{"formula": "CuInP₂S₆-type monolayer of AgLaP₂Se₆", "case": "relaxed from a polar start, dipole pointing down", "xc": "r²SCAN+rVV10", "remark": "not checked against measurements; another form is lower than the polar one", "minimum bond length d(La–Se) for La in 6-fold coordination [Å]": 3.03, "maximum La–Se bond length for La with coordination number 6 [Å]": 3.06, "minimum bond length d(Ag–Se) for Ag in 6-fold coordination [Å]": 2.73, "maximum Ag–Se bond length for Ag with coordination number 6 [Å]": 3.18}